Computed values

With PBEsol, we obtain for HfTi2GeC4 (P3m1) a bulk elastic modulus of 163 GPa.
Calculations on HgZn₂Te₃ (P3m1) ([1-100], [11-20] shear strain component = +3.6%) with PBEsol (remark: without LO-TO splitting) yield a top zone-centre optical mode of 185 cm-1.